Formula; Space group; Method; Strongest infrared line [cm-1]; Strongest infrared line's intensity [km/mol]; Total infrared intensity [km/mol]; Highest polar longitudinal frequency [cm-1]
KSbO3; R-3; r²SCAN; 494; 921; 2515; 671
Sr2Zr7O16; R-3, No. 148; r²SCAN; 348; 5286; 29584; 731